DFT (r2SCAN) run on trigonal Ba₃ZnTa₂O₉ (space group P3̄m1) finished: density = 7.92 g/cm³, energy above competing phases = -45 meV/atom, cohesive energy = 6.38 eV/atom [measured: density = 7.944 g/cm³ (hexagonal perovskite, ceramic, X-ray density)]
r2SCAN+rVV10 run on cubic ScAl₃(100) deposited on cubic TiC(100) finished: work of separation = 2.46 J/m², shortest distance across = 2.00 Å, contact potential = -0.0993 eV
r2SCAN+rVV10 with HSE06 band edges run on cubic Ca₃SnO(100)/rock-salt HoN(100) (remark: 4f levels left out) finished: valence offset (film less substrate) = 1.71 eV, conduction offset (film less substrate) = 1.12 eV
r2SCAN+rVV10 run on tetragonal WSi₂(001) deposited on cubic Lu₂O₃(100) finished: shortest distance across = 1.62 Å, interface dipole = 0.382 eV